Computed values

Within r2SCAN+rVV10, the reaction CoCp2 → C10H9Co* + H* (by C-H scission; CoCp2 = bis(cyclopentadienyl)cobalt) at a full inhibitor layer of bis(dimethylamino)dimethylsilane (bound by SiMe2(NMe2)2 → SiC6H17N2* + ½ H2; 1.9 per nm²) on pristine Ru(0001) (1.57 nm² cell) (remark: not checked against measurements; the inhibitors move aside, over an unknown barrier) is found to have an apparent activation energy relative to the separated reactants of 0.24 eV, an activation barrier relative to the adsorbed state of 0.98 eV, an inhibitor-induced shift in transition-state energy (inhibited minus uninhibited surface, each at its best site) of 1.86 eV and an energy change of reaction from isolated reactants to adsorbed products of -0.71 eV.
Within ωB97M-V//r2SCAN+rVV10, the reaction [C8H17S]* + HfCp(NMe2)3 → NMe2* + [C8H17S]Hf(C5H5)(NMe2)2 (HfCp(NMe2)3 = (cyclopentadienyl)tris(dimethylamido)hafnium) at a full inhibitor layer of 1-octanethiol (bound by OctSH + OH* → C8H17S* + H2O; 4.2 per nm²), less one molecule per cell, on amorphous HfO₂ with 6.7 OH/nm² (1.19 nm² cell) (remark: not checked against measurements; one patch of a glass that a learned potential made) is found to have an energy change of reaction from isolated reactants to adsorbed products of -0.63 eV.
Diethylzinc adsorbed on a full inhibitor layer of butanethiol (bound by BuSH → C4H9S* + ½ H2; 5.6 per nm²) on clean TiN(100) (1.78 nm² cell, gas at 10 Pa) was studied in transition-state theory on rev-vdW-DF2//r2SCAN+rVV10 (remark: not checked against measurements; its electronic state is in doubt; the reference layer relaxed to a lower form; with estimated vibrations), where its log10(equilibrium coverage) of the molecularly adsorbed species at 250 °C, as a fraction of sites and with reactions neglected equals -10.7.
Within transition-state theory on rev-vdW-DF2//r2SCAN+rVV10, the reaction Hf(NMe2)4 → Hf(NMe2)3* + NMe2* (Hf(NMe2)4 = tetrakis(dimethylamido)hafnium) at a full inhibitor layer of butylsilane (bound by SiH3(nBu) → SiC4H11* + ½ H2; 4.7 per nm²) on pristine W(110) (1.48 nm² cell, gas at 10 Pa) (remark: not checked against measurements; from a constrained structure, not a true saddle; with estimated vibrations) is found to have a lg(k/s⁻¹) for the reaction starting from the adsorbed state, 250 °C of -49.9.
Within transition-state theory on optB88-vdW//r2SCAN+rVV10, the reaction HfCl4 → HfCl3* + Cl* (opening one of the surface's Si-O bonds) on dried amorphous SiO₂ surface exposing strained Si sites (free OH density 1.4 nm⁻²) (1.45 nm² cell, gas at 10 Pa) (remark: r2SCAN+rVV10 missed its lab check on sticking probabilities; a higher saddle may lie on the way; one patch of a glass that a learned potential made; the slab has a lower form) is found to have an activation energy of the reaction from the adsorbed state, from the local Arrhenius slope at 250 °C of 0.38 eV, a lg(k/s⁻¹) for the reaction starting from the adsorbed state, 250 °C of 9.2, a log10 k_r (reverse reaction, k_r in s⁻¹) at 250 °C of -7.0 and a log10 of the reaction probability per impingement at T = 250 °C of 0.0.
Within r2SCAN+rVV10, the reaction Ru(EtCp)2 → C14H17Ru* + H* (by C-H scission; Ru(EtCp)2 = bis(ethylcyclopentadienyl)ruthenium) at a full inhibitor layer of butyl(dimethylamino)dimethylsilane (bound by SiMe2(nBu)(NMe2) → SiC8H20N* + ½ H2; 1.3 per nm²), less one molecule per cell, on pristine Cu(111) (1.48 nm² cell) (remark: an unconfirmed saddle; the inhibitors move aside, over an unknown barrier) is found to have a length of the reacting C–H bond in the transition-state structure of 1.72 Å, a length of the reacting H–Cu bond in the transition-state structure of 1.66 Å and a length of the reacting C–Cu bond in the transition-state structure of 2.04 Å.